{"compound": "scandium silver germanide Sc3Ag4Ge2", "space_group": "#189", "method": "r2SCAN meta-GGA", "free-carrier plasma energy without interband screening [eV]": 3.70, "smallest principal value of unscreened ħω_p [eV]": 3.21, "energy of the lowest-lying plasmon [eV]": 11.68, "solar absorptance of an opaque sample [%]": 48, "light transmittance τv of a 10 nm layer [%]": 20, "hyperbolic bandwidth [eV]": 0.00}
{"compound": "V6FeRu intermetallic", "space_group": "#65", "method": "r2SCAN meta-GGA", "free-carrier plasma energy without interband screening [eV]": 4.90, "smallest principal value of unscreened ħω_p [eV]": 4.77, "energy of the lowest-lying plasmon [eV]": 10.69, "−Re(ε)/Im(ε) at a wavelength of 633 nm": 0.16, "solar absorptance of an opaque sample [%]": 34, "light transmittance τv of a 10 nm layer [%]": 14}
{"compound": "Ca2PdCu3Sb4", "space_group": "P-4m2", "method": "r2SCAN meta-GGA", "free-carrier plasma energy without interband screening [eV]": 4.11, "smallest principal value of unscreened ħω_p [eV]": 3.43, "energy of the lowest-lying plasmon [eV]": 13.86, "solar absorptance of an opaque sample [%]": 43, "light transmittance τv of a 10 nm layer [%]": 34, "hyperbolic bandwidth [eV]": 0.30}
{"compound": "Nb2MoIn intermetallic", "space_group": "#123", "method": "r2SCAN meta-GGA", "free-carrier plasma energy without interband screening [eV]": 4.28, "smallest principal value of unscreened ħω_p [eV]": 3.20, "energy of the lowest-lying plasmon [eV]": 17.76, "solar absorptance of an opaque sample [%]": 42, "light transmittance τv of a 10 nm layer [%]": 13, "hyperbolic bandwidth [eV]": 0.00}
{"compound": "barium magnesium palladium germanide Ba2MgPd4Ge3", "space_group": "#115", "method": "r2SCAN meta-GGA", "free-carrier plasma energy without interband screening [eV]": 4.08, "smallest principal value of unscreened ħω_p [eV]": 3.18, "energy of the lowest-lying plasmon [eV]": 11.90, "−Re(ε)/Im(ε) at a wavelength of 633 nm": 0.55, "solar absorptance of an opaque sample [%]": 40, "light transmittance τv of a 10 nm layer [%]": 42}
{"compound": "PtAuIn4 intermetallic", "space_group": "#123", "method": "r2SCAN meta-GGA", "free-carrier plasma energy without interband screening [eV]": 7.53, "smallest principal value of unscreened ħω_p [eV]": 7.36, "energy of the lowest-lying plasmon [eV]": 11.02, "−Re(ε)/Im(ε) at a wavelength of 633 nm": 0.75, "solar absorptance of an opaque sample [%]": 26, "light transmittance τv of a 10 nm layer [%]": 32}
{"compound": "lanthanum palladium platinum germanide LaPd2PtGe", "space_group": "#107", "method": "r2SCAN meta-GGA", "free-carrier plasma energy without interband screening [eV]": 3.86, "smallest principal value of unscreened ħω_p [eV]": 3.50, "energy of the lowest-lying plasmon [eV]": 11.84, "−Re(ε)/Im(ε) at a wavelength of 633 nm": 0.04, "solar absorptance of an opaque sample [%]": 42, "light transmittance τv of a 10 nm layer [%]": 27}
{"compound": "calcium nickel iridium germanide Ca2Ni3IrGe4", "space_group": "#115", "method": "r2SCAN meta-GGA", "free-carrier plasma energy without interband screening [eV]": 4.32, "smallest principal value of unscreened ħω_p [eV]": 2.57, "energy of the lowest-lying plasmon [eV]": 16.12, "−Re(ε)/Im(ε) at a wavelength of 633 nm": 0.49, "solar absorptance of an opaque sample [%]": 38, "light transmittance τv of a 10 nm layer [%]": 35}
{"compound": "Sc4PtCu3 intermetallic", "space_group": "#123", "method": "r2SCAN meta-GGA", "free-carrier plasma energy without interband screening [eV]": 4.89, "smallest principal value of unscreened ħω_p [eV]": 4.79, "energy of the lowest-lying plasmon [eV]": 12.91, "−Re(ε)/Im(ε) at a wavelength of 633 nm": 0.51, "solar absorptance of an opaque sample [%]": 40, "light transmittance τv of a 10 nm layer [%]": 53}
{"compound": "praseodymium rhodium germanide PrRhGe3", "space_group": "#107", "method": "r2SCAN meta-GGA", "free-carrier plasma energy without interband screening [eV]": 4.14, "smallest principal value of unscreened ħω_p [eV]": 4.04, "energy of the lowest-lying plasmon [eV]": 15.83, "−Re(ε)/Im(ε) at a wavelength of 633 nm": 0.08, "solar absorptance of an opaque sample [%]": 43, "light transmittance τv of a 10 nm layer [%]": 21}
{"compound": "Ti7As2S2", "space_group": "#44", "method": "r2SCAN meta-GGA", "free-carrier plasma energy without interband screening [eV]": 2.32, "smallest principal value of unscreened ħω_p [eV]": 1.70, "energy of the lowest-lying plasmon [eV]": 20.13, "solar absorptance of an opaque sample [%]": 42, "light transmittance τv of a 10 nm layer [%]": 22, "hyperbolic bandwidth [eV]": 0.00}
{"compound": "TaCu5Au4 intermetallic", "space_group": "#123", "method": "r2SCAN meta-GGA", "free-carrier plasma energy without interband screening [eV]": 5.04, "smallest principal value of unscreened ħω_p [eV]": 3.20, "−Re(ε)/Im(ε) at a wavelength of 633 nm": 0.39, "solar absorptance of an opaque sample [%]": 32, "light transmittance τv of a 10 nm layer [%]": 25, "hyperbolic bandwidth [eV]": 0.00}